First-principles data

We ran GGA-PBEsol on tetragonal Ge1 O4 Sn1 [I-4m2] (ε_biax = -1.6% in the (001) plane) and found that its volume is 12.0 A^3/atom.
When monoclinic Al1 Nb1 O4 [P2/c] (ε_biax = -2% in the (100) plane) is calculated with PET-MAD-S 1.6+D3(BJ) (machine-learned potential), the volume is 9.7 A^3/atom.
We ran r²SCAN on trigonal Ga1 Ge5 [P-3m1] and found that its volume is 18.9 A^3/atom.
When rhombohedral Ca1 Ni4 O8 [R-3m] (-1% [0001] uniaxial strain) is calculated with HISS, the volume is 11.6 A^3/atom.